First-principles data

[DD-PBE0] single N-for-O substitution in amorphous-phase InGaZnO4, on a host O site, original nearest neighbours Ga (1.89 Å), Ga (1.89 Å) and In (2.20 Å) (remark: a learned potential made the glass; not checked against measurements, and a related check on crystals missed; a single hole may be bound too weakly; one site in one model): effective correlation energy U = 0.18 eV
[transition-state theory on optB88-vdW//r2SCAN+rVV10] α-cristobalite SiO2(101) surface with 4.9 NH2 groups per nm², butanethiol adsorbed, slab cell with a surface area of 1.63 nm² (remark: not checked against measurements; the slab has a lower form; the surface is metastable, as it has a lower form): Arrhenius activation energy of molecular desorption (250 °C) = 0.69 eV, log10 of the rate constant of molecular desorption in s⁻¹ (150 °C) = 8.8, log10 of the rate constant of molecular desorption in s⁻¹ (250 °C) = 10.4, log10 of the rate constant of molecular desorption in s⁻¹ (350 °C) = 11.5, log10 of the rate constant of molecular desorption in s⁻¹ (450 °C) = 12.2